W2SSeTe2 (space group P3m1), P substitutional on S (P_{S}), 1 out of 4; r2SCAN+rVV10 (remark: doubtful: the moment doesn't fit the electron count, so bands are partly filled on this k-mesh); net spin magnetisation per cell 0.558 Bohr magnetons; largest atomic spin magnetic moment 0.082 Bohr magnetons
Cr2CuSe4 (space group I4_1/amd); BLYP (remark: doubtful: the average over energy may be far from the value at the Fermi level itself, and can even change the other way); average DOS within approximately ±0.4 eV of the Fermi level 0.345 states/eV per atom
TiHf3C4 (space group Cmmm), neutral Hf vacancy (V_{Hf}) (site 1 of 2), 32-atom cell, μ_i = μ_i(pure element); SevenNet-l3i5 (machine-learned potential); E_f 8.2 eV
La4ZnMgO8 (space group Cmmm); revTPSS (remark: doubtful); m_h* (harmonic average over directions) 1.684 m_e
ZnMgF4 (space group Cmmm), (100) surface plane, d_slab = 6.7 Å; GGA-PBE; E_vac − E_CBM 4.8 eV
Pd2SrAs2 (space group I4/mmm), (100) surface plane, d_slab = 8.9 Å; GGA-PBE; work function 3.9 eV
magnesium metasilicate (space group C2/m); GGA-PBEsol; static dielectric constant ε_0 8 [measured: MgSiO3 (phase not stated): static permittivity 6 (ceramic, at 1 MHz)]
In10SbP3As6 (space group P1); PET-MAD-S 1.6 (machine-learned potential); mean atomic volume 28 Å^3/atom
η2-AlCu (space group C2/m), Co substituting for Cu (site 3 of 3), 1 in 15; GGA-PBEsol (remark: doubtful); substitutional energy -0.7 eV
Ag3Ga3Ta2 (space group P-4m2); MACE-MPA-0 (machine-learned potential); formation enthalpy 0.3 eV atom⁻¹
pyrite-type platinum diphosphide, (001) surface plane, d_slab = 5.7 Å; SCAN; E_vac − E_CBM 5.0 eV
WS2, neutral W vacancy in a sheet, 36-atom cell; GGA-PBE; ionization potential 5.6 eV
Al2CuRu (space group Cmme); LDA (remark: doubtful: it includes the strain energy of another functional's geometry); formation enthalpy -0.5 eV atom⁻¹
Sc2InN3 (space group I4/mmm), (110) surface, 6.7 Å film; GGA-PBE; ionization potential 3.9 eV
AlInO3 (space group R32), neutral O self-interstitial (O_{i}), 40-atom cell, μ_i = μ_i(pure element); GGA-PBEsol; E_f 1.7 eV
RuNbO4 (space group F222); GGA-PBEsol; lattice parameter along the a axis 5.612 Å; length of lattice vector b 5.611 Å; c-axis lattice parameter 8.948 Å; mass per unit volume 6.081 g cm⁻³; nearest-neighbor distance averaged over all atoms 1.992 Å; mean Ru–neighbor distance (6 nearest neighbors) 2.028 Å
cobalt (space group Fm-3m), (001) surface plane, d_slab = 15.8 Å; GGA-PBE; surface energy per unit area 2.5 J/m2 [measured: Co (Fm-3m): mean surface energy 1.95 J/m² (solid at melting point)]
Al3In3P3Sb2As (space group P31m); PET-OMat-S (machine-learned potential); formation enthalpy -0.2 eV atom⁻¹
Hg2In (space group I4/mmm), (100) surface, 5.5 Å film; PBE+D3; average DOS within approximately ±0.2 eV of the Fermi level 0.644 states/eV per atom
Fe4Co (space group I4/m), (110) surface, 9.0 Å film; GGA-PBE; average DOS within approximately ±0.2 eV of the Fermi level 0.771 states/eV per atom; spin polarization P close to the Fermi level -48.31 %; largest atomic spin magnetic moment 2.919 Bohr magnetons
NiCeAs (space group P6_3/mmc); r²SCAN; largest atomic spin magnetic moment 0.808 Bohr magnetons
WSeTe, neutral W vacancy (V_{W}) in a sheet, 36-atom simulation cell; GGA-PBEsol (remark: doubtful: the moment doesn't fit the electron count, so bands are partly filled on this k-mesh); net spin magnetisation per cell 2.111 Bohr magnetons; largest atomic spin magnetic moment 0.130 Bohr magnetons
chalcopyrite zinc tin arsenide, (110) surface plane, d_slab = 4.1 Å; r²SCAN; surface energy per unit area 0.6 J/m2
tetragonal rutile vanadium dioxide, (001) surface plane, d_slab = 5.6 Å; GGA-PBEsol; surface energy per unit area 1.2 J/m2
Pd3IrPt2Ge3 (space group Pm); PET-OMat-S (machine-learned potential); transverse acoustic velocity v_T in polycrystalline form 1.798 km/s; Debye temperature derived from elastic moduli 242.0 K
SnCuAg2 (space group Pmn2_1), (100) surface plane, d_slab = 6.9 Å; PET-OMat-S (machine-learned potential); surface energy per unit area 0.6 J/m2
titanium monosilicide (space group Cmmm), (010) surface plane, d_slab = 4.1 Å; r2SCAN+rVV10 (remark: doubtful: it includes the strain energy of another functional's geometry); surface energy per unit area 1.3 J/m2
nickel(II) sulfide, (001) film, ≈14 Å thick, S → Te substitution at the outermost S sites; GGA-PBEsol; work function 4.1 eV
hexagonal diamond Si (space group P63/mmc), (10-10) surface, 13.3 Å film, hydrogen-capped; LDA; ionization potential 4.5 eV
MnPTe3, Ge substitutional on P (Ge_{P}) in a sheet, 1 out of 6; GGA-PBE; lattice parameter along the a axis 6.833 Å; thickness between the outermost atoms 3.641 Å; average distance from the dopant site to its 4 nearest neighbors 2.538 Å; ΔA_atom/A_atom 0.470 %
PtZrSi (space group Pnma), (001) surface plane, d_slab = 3.8 Å; GGA-PBEsol; nearest-neighbor distance averaged over all atoms 2.471 Å; film thickness (nucleus to nucleus) 2.197 Å; shortest nearest-neighbor distance 2.338 Å
TiGeO4 (space group Immm); r2SCAN+rVV10 (remark: doubtful: it includes the strain energy of another functional's geometry); formation enthalpy -2.5 eV atom⁻¹